| crystal | symmetry | system | theory | remark | result |
|---|---|---|---|---|---|
| gaseous Hf(OiPr)3 | - | name: triisopropoxohafnium | G0W0@ωB97X-D3(BJ)//ωB97X-D3(BJ) | not checked against measurements | ionisation energy of occupied level 13, counted from the highest, degenerate levels grouped 19.3 eV; ionisation energy of occupied level 14, counted from the highest, degenerate levels grouped 22.4 eV; ionisation energy of occupied level 15, counted from the highest, degenerate levels grouped 24.2 eV; ionisation energy of occupied level 16, counted from the highest, degenerate levels grouped 29.8 eV; ionisation energy of occupied level 17, counted from the highest, degenerate levels grouped 39.2 eV |
| SiH2I2 adsorbed on Si-terminated NbSi2(10-12) precovered with 6.5 Br per nm² | - | 1.53 nm² cell | optB88-vdW//rev-vdW-DF2 | the same calculation in rev-vdW-DF2 missed its lab check on clean surfaces; the surface itself rearranges; an adsorbate has partly split; an adsorbed state may be short-lived; it may split as it lands; it binds differently on the clean surface | adsorption energy penalty vs. the clean surface (positive = weaker binding) 0.90 eV |
| 0.5 ML O(3-fold hollow)/W(110)-(2×1) | - | surface W atom (bonded to O and 10 W, and to Cl of the adsorbate; 1.2 Å below the adsorbate-free surface's top heavy atom; one of 2 alike) beside reacted SiMe3Cl (split into C3H9Si (on O) and Cl (on W)), coverage 0.88 per nm² | RPBE ΔSCF on r2SCAN+rVV10 geometries | its lab check passed, but had no case like this; other products may be lower | W 4f7/2 core-level binding energy relative to E_F (calibrated against one experimental peak) 31.54 eV; W 4f7/2 core-level shift with respect to the substrate line 0.15 eV |
| gas-phase ligand-exchange reaction Rh(CH3)F5 + Al(CH3)3 → Rh(CH3)2F4 + Al(CH3)2F | - | - | ωB97X-D3(BJ) | - | Al–C interatomic distance for the bond undergoing reaction in the second reactant 1.96 angstrom; Al–C Mayer bond order in the second reactant (reacting bond) 1.05; Hirshfeld charge of the aluminum atom in the second reactant 0.59 e |
| the reaction MoF5* → MoF4* + F* on Mo(110) precovered with 10.7 H per nm² | - | 1.12 nm² cell | rev-vdW-DF2 | this method missed its lab check on clean surfaces' barriers; an adsorbed state may be short-lived | activation energy from the adsorbed reactant 0.19 eV |
| hydroxylated monoclinic HfO2(-111), with 2.3 terminal OH and 2.3 bridging OH per nm² | - | band of the O-H stretch of hydrogen-bonded OH bonded to two Hf (the higher in wavenumber of 2 such; one mode per cell) at the reacting site after the step O-H* + Si(nPr)Cl3 → O-Si(nPr)Cl2* + HCl, 1.3 nm² cell | rev-vdW-DF2 | not checked against measurements; the product may have lower forms | IR intensity per cell with the field normal to the surface 45 km/mol |
| amorphous In-Ga-O with In:Ga = 1:5 | - | Ga atom (bonded to 4 O; 3.86 Å from the defect) at interstitial H (charge -1; as H on metal; nearest metals Ga at 1.6 Å, In at 2.1 Å, Ga at 3.0 Å, Ga at 3.0 Å and Ga at 3.3 Å) | LAK on r2SCAN geometries | such values missed their lab check; a learned potential made the glass; usually not the lowest form at this charge | ⁷¹Ga quadrupolar coupling constant C_Q 10.2 MHz |
| amorphous In-Ga-O with In:Ga = 1:2 | - | H atom (neighbours In at 1.77 Å (which has 5 O); nearest O at 2.38 and 2.50 Å) at interstitial H (charge -1; as H on metal; nearest metals In at 1.8 Å, Ga at 2.3 Å, Ga at 2.5 Å, In at 3.0 Å and In at 3.1 Å) | LAK on r2SCAN geometries | such values missed their lab check, which had only other elements; a learned potential made the glass; usually not the lowest form at this charge | nuclear quadrupole coupling constant C_Q of ²H 0.059 MHz; quadrupolar asymmetry parameter η_Q 0.03 |
| ruthenium monosilicide (RuSi) | Pm-3m, no. 221 | substitutional calcium on the ruthenium site, rich limits set by the pure elements or spontaneous vacancies, ignoring other compounds | optB86b-vdW on r2SCAN geometries | not checked against measurements; may not be converged with the cell's size | dissolution energy of Ca from bulk Ca (Ru-rich) 3.07 eV; dissolution energy of Ca from bulk Ca (Si-rich) 2.46 eV |
| bixbyite indium sesquioxide | - | substitutional cadmium on the indium site, on the In site with 6 O neighbours at a mean 2.19 Å, net spin 2 μB at charge +1 and 1 μB at charge 0 | HISS | the same atoms are lower as another defect; such values missed their lab check | vertical PL energy, conduction band electron captured by the defect at q = +1 1.47 eV |
| AlP | F-43m | in tension along [111], other stresses relaxed | DFT-PBEsol | not checked against measurements | engineering strain corresponding to the ideal tensile strength 17.5 % |
| subsurface N migration toward the (110) surface of Cu | - | 1.8 N atoms/nm², from its most stable site up to 2.15 Å deep to that on the surface | rev-vdW-DF2 | this method missed its lab check; a host atom moved far off its site | overall ΔE‡ (no ZPE correction) 0.04 eV; zero-point energy correction to the barrier -0.02 eV; preexponential factor A at 300 °C 6.2e+12 s⁻¹ |